Simulation summary

the reaction MoCl5* + B* → MoCl4* + BCl* on Mo(321) precovered with 16.2 B per nm², 1.11 nm² cell by optB88-vdW//rev-vdW-DF2 (remark: the same calculation in rev-vdW-DF2 missed its lab check on clean surfaces' barriers; it may split as it lands; the search may have missed a lower arrangement of the layer) → reaction barrier referenced to the separately adsorbed reactants 0.67 eV
the reaction Ir(CH2CHCH2)3* + O* → Ir(CH2CHCH2)2(CH2CCH2)* + OH* on Ir(111) precovered with 5.0 O per nm², 1.61 nm² cell by r2SCAN+rVV10//rev-vdW-DF2 (remark: the same calculation in rev-vdW-DF2 missed its lab check on clean surfaces' barriers) → reaction barrier referenced to the separately adsorbed reactants 0.97 eV
reaction Ru(Me-amd)2(CO)2* + O* → Ru(Me-amd)(CO)2* + CH3NC(CH3)(O)NCH3* on Ru(0001) precovered with 7.5 O per nm², 1.59 nm² cell, Me-amd: N,N'-dimethylacetamidinate by rev-vdW-DF2 (remark: this method missed its lab check on clean surfaces' barriers; the barrier may be far too high, as the path may not begin at the reactant's lowest pose; the barrier may be too low, as DFT didn't follow the whole path; a lower path may have been missed; only an estimate, as no saddle converged) → reaction barrier referenced to the separately adsorbed reactants 4.19 eV
reaction Al(CH3CH(CH2)CH3)3Br* + ZrBr3* → Al(CH3CH(CH2)CH3)2Br* + Zr(CH3CH(CH2)CH3)Br3* on Al-terminated D023-ZrAl3(110) by rev-vdW-DF2 (remark: this method missed its lab check) → reaction barrier referenced to the separately adsorbed reactants 0.67 eV
reaction Ti(N(CH3)2)2Cl2* + SiI3* → Ti(N(CH3)2)2Cl* + SiClI3* on Si-terminated C49-TiSi2(021) (axes a < c < b) by r2SCAN+rVV10//rev-vdW-DF2 (remark: the same calculation in rev-vdW-DF2 missed its lab check; the surface itself rearranges; an adsorbate has partly split; further bonds break past the saddle; the top lies below the separated reactants or products) → reaction barrier referenced to the separately adsorbed reactants 0.96 eV
reaction Rh(EtCp)* + O* → Rh* + cyclo[C(CH2CH3)CH(O)CHCHCH]* on Rh(100) by r2SCAN+rVV10//rev-vdW-DF2 (remark: the same calculation in rev-vdW-DF2 missed its lab check; the saddle is only one stage's, and another may be higher; DFT didn't follow the whole path) → reaction barrier referenced to the separately adsorbed reactants 1.96 eV
H2O_ad + I_ad → HI_ad + OH_ad on HfSi(210) (Si-terminated, b < c < a) by r2SCAN+rVV10//rev-vdW-DF2 (remark: the same calculation in rev-vdW-DF2 missed its lab check; a lower minimum lies just before the saddle) → reaction barrier referenced to the separately adsorbed reactants 1.13 eV